{"formula": "GeSi2N4", "sg": "P21/m", "case": "+2.4% uniaxial strain along [001], other dimensions held", "xc": "GFN1-xTB (tight binding)", "harmonic mean of the directional hole effective masses [m_e]": 2.215, "strain energy [meV/atom]": 5.877, "tension-positive uniaxial stress [GPa]": 6.539}
{"formula": "Pb2SnTiO6", "sg": "Fm-3m", "xc": "PBEsol", "harmonic mean of the directional hole effective masses [m_e]": 0.526, "modulus of rigidity (Hill average) [GPa]": 50.14, "E_Hill [GPa]": 137.4, "ΔE relative to P4mm [meV/atom]": 15.83}
{"formula": "InGaY2N4", "sg": "Pm", "xc": "r2SCAN", "remark": "doubtful", "harmonic mean of the directional hole effective masses [m_e]": 1.899}
{"formula": "mercury(II) sulfate", "sg": "F-43m", "case": "pressurized to 6 GPa", "xc": "PBEsol", "harmonic mean of the directional hole effective masses [m_e]": 4.501}